compound; space group; case; theory; remark; result
W_ad on the S-terminated surface of free-standing monolayer WSSe (Janus 2H); -; -; dielectric-dependent range-separated hybrid r2SCAN; "the same atoms are lower as another defect; such values missed their lab check"; "ε(+/2+) − Ev -0.15 eV; Ec − ε(+/2+) 2.92 eV; charge-state transition energy E(+2/+1) on the absolute vacuum scale -6.27 eV; ε(0/+) − Ev 0.91 eV; Ec − ε(0/+) 1.86 eV; charge-state transition energy E(+1/0) on the absolute vacuum scale -5.21 eV"
ZnInGaO4; R3m; Nb on Ga's site; HSE06 + a hydrogenic model with r2SCAN's band mass; "less sure for a partly filled d or f shell; the host's gap may be too narrow"; "ε(+/2+) − Ev 2.93 eV; Ec − ε(+/2+) 0.11 eV; ε(0/+) − Ev 3.01 eV; Ec − ε(0/+) 0.03 eV"
polar orthorhombic ZrO₂; -; Arᵢ defect; DD-RSH-CAM; "the carriers may be the host's own; a lower state may be missing; a charge may not be stable; the guest may have taken a host atom's site; this method missed its lab check"; "ε(2+/4+) − Ev 1.25 eV; Ec − ε(2+/4+) 5.22 eV"
Mn on W's site in free-standing monolayer 2H-WSe2; -; -; r2SCAN+rVV10; such values missed their lab check; "ε(2−/−) − Ev 2.17 eV; Ec − ε(2−/−) -0.46 eV; charge-state transition energy E(-1/-2) on the absolute vacuum scale -3.18 eV"